Simulation summary

compound	space group	system	method	remark	surface energy [J/m2]
Ga2AsSb (100) surface	#4	film thickness 7.6 Å	BEEF-vdW	doubtful: it includes the strain energy of another functional's geometry	0.28
Ti-Mo compound Ti3Mo2	#166	(0001)-oriented surface, film thickness 18.3 Å	MACE-MPA-0 (machine-learned potential)	-	2.11
Ti-Mo-Zn compound Ti5MoZn4	#123	(110)-oriented surface, film thickness 8.9 Å	SevenNet-l3i5 (machine-learned potential)	-	1.37
Y2PtSi	Amm2	(010) surface, 4.0 Å film	PBEsol	-	1.39
Ta-Pt compound TaPt	#63	(110)-oriented surface, film thickness 10.8 Å	r2SCAN	-	2.21
InGa2P2Sb (010) surface	#8	film thickness 4.1 Å	PBEsol+D3	doubtful: it includes the strain energy of another functional's geometry	0.67
Tl5Cl3Br2 (010) surface	#12	film thickness 4.4 Å	LDA	doubtful: it includes the strain energy of another functional's geometry	0.18
Ti-Pt compound Ti2Pt	#139	(100)-oriented surface, film thickness 11.0 Å	PBEsol	-	2.47
Ba3ZnN2O (110) surface	#123	film thickness 5.7 Å	PBEsol	-	0.32
Eu2RuH6 (europium ruthenium hydride)	#225	(110)-oriented surface, film thickness 10.4 Å	r2SCAN	doubtful: it includes the strain energy of another functional's geometry	0.82
Co-Pt-Ni compound Co2Pt2Ni5	#12	(001)-oriented surface, film thickness 10.8 Å	r2SCAN	-	2.20
Ta6VFe	I4/mmm	(100) surface, 6.7 Å film	r2SCAN	-	2.73
Sr-Rh-Zn compound SrRhZn	#129	(100)-oriented surface, film thickness 11.2 Å	r2SCAN	-	0.91
Ti-Nb-Mo-Ru compound TiNbMo4Ru2	#166	(10-10)-oriented surface, film thickness 3.8 Å	r2SCAN	-	2.57
MgMnSi (magnesium manganese silicide)	#129	(100)-oriented surface, film thickness 9.5 Å	r2SCAN	doubtful	1.37
CsUAuTe3 (cesium uranium gold telluride)	#63	(110)-oriented surface, film thickness 12.5 Å	PET-OMat-S (machine-learned potential)	-	0.29
copper(II) hexafluorozirconate (100) surface	#12	film thickness 8.6 Å	mBEEF	doubtful: it includes the strain energy of another functional's geometry	0.66
hexalithium uranate (10-11) surface	#166	film thickness 15.5 Å	r2SCAN+D4	-	0.59
MgSc4Ag	P4/mmm	(101) surface, 12.6 Å film	r2SCAN	-	1.36
Ta-Ru compound Ta4Ru	#87	(100)-oriented surface, film thickness 3.6 Å	r2SCAN	-	3.00
Rb2CdZn2S4 (rubidium cadmium zinc sulfide)	#12	(010)-oriented surface, film thickness 7.7 Å	HSE06	-	0.46
GaAl3N2P2 (11-20) surface	#156	film thickness 3.5 Å	GAM	doubtful: it includes the strain energy of another functional's geometry	0.26
zirconium diselenide (100) surface	#29	film thickness 13.3 Å	LAK	doubtful: it includes the strain energy of another functional's geometry	0.76
Au-Cu-Sn compound Au6CuSn12	#148	(11-20)-oriented surface, film thickness 12.1 Å	r2SCAN	-	0.62
W3Te4 (tungsten telluride)	#148	(10-11)-oriented surface, film thickness 14.1 Å	HSE12+SOC	doubtful: it includes the strain energy of another functional's geometry	0.26
SrPdTe (strontium palladium telluride)	#109	(110)-oriented surface, film thickness 18.8 Å	PBEsol	-	0.59
Ni2AuIn	I-4m2	(100) surface, 5.7 Å film	MACE-MPA-0 (machine-learned potential)	-	1.36
Zr2S3 (zirconium sulfide)	#12	(010)-oriented surface, film thickness 16.1 Å	BEEF-vdW	doubtful: it includes the strain energy of another functional's geometry	0.69
SrCuGe (strontium copper germanide)	#109	(110)-oriented surface, film thickness 4.6 Å	r2SCAN+D3(BJ)	-	1.02
TiMoSi (titanium molybdenum silicide)	#189	(10-10)-oriented surface, film thickness 11.9 Å	r2SCAN	-	2.47
InGa2Al2N5 (indium gallium aluminum nitride)	#107	(110)-oriented surface, film thickness 4.3 Å	PBEsol	-	1.00
HZO (110) surface	#141	film thickness 5.3 Å	HSE06	-	1.80